Computed values

Task: estimate the r2SCAN+rVV10 result for a Ga atom (in C2H5Ga; bonded to C, and to 3 Ru of the surface) of reacted GaEt3 (split into C2H5Ga (on Ru) and 2 × C2H5 (on Ru)) on uncovered (0001) face of ruthenium (adsorbed at an areal density of 0.99/nm²) (remark: other products may be lower).
Answer: bonded Ga–C distance 1.97 Å, smallest r(Ga–Ru) to a substrate atom 2.50 Å, d_max(Ga–Ru_surf) 2.58 Å and height h above the top non-H atom of the adsorbate-free slab 2.0 Å

Q: What does r2SCAN+rVV10 give for a Ga atom (bonded to 3 C) of gaseous trimethylgallium (GaMe3) (isolated, in vacuum)?
A: The bonded Ga–C distance is 1.96 Å.

Task: estimate the r2SCAN+rVV10 result for a Ga atom (in CH3Ga; bonded to C, and to 3 O of the surface) of reacted GaMe3 (split into CH3Ga (on O) and 2 × CH3 (on Al)) on bare α-Al2O3(0001) (coverage 0.73 per nm²) (remark: other products may be lower).
Answer: bonded Ga–C distance 1.92 Å, smallest r(Ga–O) to a substrate atom 1.91 Å, d_max(Ga–O_surf) 1.96 Å and height h above the top non-H atom of the adsorbate-free slab 1.1 Å

Task: estimate the r2SCAN+rVV10 result for a Ga atom (bonded to 3 C, and to N of the surface) of intact adsorbed GaMe3 on β-Si3N4(0001) surface with 6.0 NH2 and 6.0 NH groups per nm² (adsorbed at an areal density of 0.67/nm²).
Answer: bonded Ga–C distance 1.99 Å, length of the Ga-N bond to the substrate 2.14 Å and height h above the top non-H atom of the adsorbate-free slab 2.1 Å

Task: estimate the r2SCAN+rVV10 result for a Ga atom (in C4H10Ga; bonded to 2 C, and to Si of the surface) of reacted GaEt3 (split into C4H10Ga (on Si) and C2H5 (on Si)) on pristine p(2×2)-reconstructed Si(100) with buckled dimers (adsorbed at an areal density of 0.85/nm²) (remark: other products may be lower).
Answer: bonded Ga–C distance 1.97 Å, length of the Ga-Si bond to the substrate 2.43 Å and height h above the top non-H atom of the adsorbate-free slab 1.8 Å